Computed values

Crystal; Functional; Electronic part of the relative permittivity at the r²SCAN level
defect chalcopyrite ZnAl2Te4; r²SCAN; 7.38